According to a search for hops corrected in HSE06 (with a learned potential, which alone relaxed some or all structures), NbNF2 [P3121, no. 152] (ion: F, by: vacancy, directions: 3) has an Em(V_F) for 3D percolation (HSE06) of 0.39 eV.